Simulation summary

SevenNet-0 (machine-learned potential) gives Co10NiPtAl4 [Imm2] a volume of 11.6 Å³/atom.
MACE-MPA-0 (machine-learned potential) gives Al3CuP2Te2 [P-4m2] a lowest optical phonon at the zone centre (negative if imaginary) of 48.64 cm⁻¹.
HSE06 hybrid DFT predicts that InGeTe3 [P-31m] has a calculated band gap of 1.06 eV.
HSE06+D3(BJ) gives NbSn2SSe5 [P3m1] (at 3 GPa) a density of states within about 0.2 eV of the Fermi level of 0.189 states/eV per atom.
evGW0@PBEsol gives MoSe2 [P-6m2] (under 2 GPa pressure) an onset of strong absorption (10 per μm) of 2.149 eV, a reflectance at 589 nm of 41.09 %, a refractive index at 589 nm of 4.539, an extinction coefficient at 589 nm of 0.376, a refractive index at 193 nm of 1.639 and an extinction coefficient at 193 nm of 2.546. When MoSe2 (P63/mmc) at ambient pressure is measured, the refractive index is 4.22.
DFT (PBEsol) predicts that FeSc3S6 [R-3] (AFM, alternating (0001) planes) has a lattice constant a of 10.20 Å, a lattice constant c of 12.63 Å, a density of 3.356 g/cm³ and a mean distance to the nearest neighbour of 2.354 Å.
r2SCAN meta-GGA gives RuMo2Nb3 [Cmmm] a formation energy of -0.24 eV/atom.
r2SCAN meta-GGA gives NbAu3S3Se [R3m] a mean electron effective mass of 0.24 m_e.
PET-OMat-S (machine-learned potential) predicts that PdRuY [Imma] (remark: without LO-TO splitting) has a highest zone-center phonon frequency of 256 cm-1.
r2SCAN meta-GGA gives TiHf2NbO8 [Cm] (+1.2% uniaxial strain along [001]) (remark: doubtful: the average over energy may be far from the value at the Fermi level itself, and can even change the other way) a density of states within about 0.4 eV of the Fermi level of 0.532 states/eV per atom.
PET-OMAD-S (machine-learned potential) predicts that Y3Ga2SiGe [Cm] has a shear modulus (Hill average) of 49.67 GPa, a Young's modulus (Hill average) of 123.2 GPa, a Poisson's ratio (Hill average) of 0.241, a longitudinal speed of sound in a polycrystal of 5.059 km/s, a transverse speed of sound in a polycrystal of 2.956 km/s and an elastic Debye temperature of 352.9 K.
MACE-MPA-0 (machine-learned potential) gives Ru3WNb2Ti2 [P4mm] (P4mm site ordering, fraction of unlike pairs = 33%) a volume of 15.6 Å³/atom.
HSE06 hybrid DFT predicts that InCo3AuNi [P-6m2] has a density of states within about 0.2 eV of the Fermi level of 0.300 states/eV per atom, a spin polarisation near the Fermi level of -21.98 % and a largest spin moment on one atom of 2.084 μB.
DFT-LDA gives W3TaSe8 [P-6m2] (-2% strain applied along the [11-20] axis) a density of states within about 0.4 eV of the Fermi level of 0.207 states/eV per atom.
r2SCANh predicts that Al4Ga3InAs8 [C2] (under 1.5 GPa pressure) has a calculated band gap of 1.80 eV.
HSE06 hybrid DFT gives BiLaRb2S4 [P2/m] (under 1 GPa pressure) a calculated band gap of 2.69 eV.
rVV10 predicts that Nb4WSe10 [R3m] has a formation energy of -0.72 eV/atom.
SCAN+rVV10 predicts that Ga4Ti2Hf [Immm] has a density of states within about 0.2 eV of the Fermi level of 0.444 states/eV per atom.
HSE06 hybrid DFT gives CuBSSe [Cc] (under 16 GPa pressure) a lattice constant a of 7.063 Å, a lattice constant b of 7.058 Å, a lattice constant c of 5.590 Å, a density of 5.587 g/cm³, a mean distance to the nearest neighbour of 1.984 Å and a shortest distance from Se to its first shell of neighbours of 2.005 Å.
DFT (PBEsol) gives Hf2Ti3Cr2N7 [R3m] a volume of 9.6 Å³/atom.
r2SCAN meta-GGA predicts that GaAuHf [P-62m] has a formation energy of -0.46 eV/atom.
DFT (PBEsol) gives ordered AlP0.5Sb0.5 [I-42d] (-2.4% strain applied along the [100] axis) a mean electron effective mass of 0.33 m_e.
rMS-RPBEl gives Ag5Pt3 [P4/mmm] a formation energy of 0.02 eV/atom.
HSE06+D3(BJ) gives VS3 [P-1] (remark: doubtful: it includes the strain energy of another functional's geometry) a formation energy of -0.95 eV/atom.